First-principles data

Compound  System  Theory  Remark  Result
Bi substituting for Ta in amorphous Ta₅₀C₂₅N₂₅  arithmetic mean over sites  r2SCAN  a learned potential made the glass  Bader charge of Bi 0.17 e; Bader volume of Bi 21.8 Å³; magnetic moment of Bi 0 μB; distance from Bi to its nearest atom 2.44 Å
zircon (ZrSiO₄)  Ti in an interstitial position  r2SCAN with HSE06 band edges  a lower state may be missing; less sure for a partly filled d or f shell; the host's gap may be too narrow  transition level above valence band (+2/+1) 4.45 eV; transition level below conduction band (+2/+1) 2.00 eV; transition level above valence band (+1/0) 5.36 eV; transition level below conduction band (+1/0) 1.09 eV